Calculated properties

Calculations on a bismuth-on-lead substitution (next to 1 Se and 5 Te) in ordered PbSe<sub>0.25</sub>Te<sub>0.75</sub> (P-1, no. 2) (1 of 16 replaced) with HSE06 yield a calculated widest gap near the Fermi level of 0.891 eV and a calculated gap between filled and empty levels of 0.000 eV.
Calculations on a neutral Al-on-As antisite (site 7 of 7) in In4GaAl2As7 (P1) (28-atom cell, from the pure elements) with LDA (remark: doubtful: it includes the strain energy of another functional's geometry) yield a formation energy of 2.7 eV.
Calculations on the (001) surface of Zr2N2O (C2/m) (12.2 Å film) with MACE-MPA-0+D3(BJ) (machine-learned potential) yield a surface energy of 1.3 J/m2.
Calculations on a neutral gold-on-gallium antisite defect in Au3 Ga1 Sr2 (Pmm2, no. 25) (24-atom supercell, referenced to the pure elements) with r2SCAN yield a formation energy of -0.2 eV.